Calculated properties

C20H24Br2N8O6S2 [P-1] by r²SCAN+SOC => valence-band spin-splitting energy 0.00 meV, spin-splitting parameter α of the valence band 0.00 eV Å, magnitude of the conduction-band spin splitting 0.00 meV, conduction-band spin-splitting coefficient α 0.00 eV Å
HgV2O2F8 [P-1] by r²SCAN+SOC => valence-band spin-splitting energy 0.00 meV, spin-splitting parameter α of the valence band 0.00 eV Å, magnitude of the conduction-band spin splitting 0.00 meV, conduction-band spin-splitting coefficient α 0.00 eV Å
C14H13BClF2N3O [P-1] by r²SCAN+SOC => valence-band spin-splitting energy 0.00 meV, spin-splitting parameter α of the valence band 0.00 eV Å, magnitude of the conduction-band spin splitting 0.00 meV, conduction-band spin-splitting coefficient α 0.00 eV Å
CaMg2WN4 [Pmn21] by r²SCAN+SOC => valence-band spin-splitting energy 0.00 meV, magnitude of the conduction-band spin splitting 1 meV
SeOF2 [Pca21] by r²SCAN+SOC => valence-band spin-splitting energy 0.00 meV, magnitude of the conduction-band spin splitting 7 meV, conduction-band spin-splitting coefficient α 0.14 eV Å
H8Li6Ru [Fm-3m] by r²SCAN+SOC => valence-band spin-splitting energy 0.00 meV, spin-splitting parameter α of the valence band 0.00 eV Å, magnitude of the conduction-band spin splitting 0.00 meV, conduction-band spin-splitting coefficient α 0.00 eV Å
CdAs2 [Pna21] by r²SCAN+SOC => valence-band spin-splitting energy 0.00 meV, magnitude of the conduction-band spin splitting 0.00 meV
AgCuLa2O2Te2 [P-4m2] by r²SCAN+SOC => valence-band spin-splitting energy 0.00 meV, magnitude of the conduction-band spin splitting 65 meV
ClMoS [F-43m] by r²SCAN+SOC => valence-band spin-splitting energy 99 meV, magnitude of the conduction-band spin splitting 0.00 meV
CuOSSc [P2221] by r²SCAN+SOC => valence-band spin-splitting energy 12 meV, spin-splitting parameter α of the valence band 0.23 eV Å, magnitude of the conduction-band spin splitting 0.00 meV
ordered Rb0.75K0.25Cl [Pm-3m] by r²SCAN+SOC => valence-band spin-splitting energy 0.00 meV, spin-splitting parameter α of the valence band 0.00 eV Å, magnitude of the conduction-band spin splitting 0.00 meV, conduction-band spin-splitting coefficient α 0.00 eV Å
C3H6N8Na2O4 [P-1] by r²SCAN+SOC => valence-band spin-splitting energy 0.00 meV, spin-splitting parameter α of the valence band 0.00 eV Å, magnitude of the conduction-band spin splitting 0.00 meV, conduction-band spin-splitting coefficient α 0.00 eV Å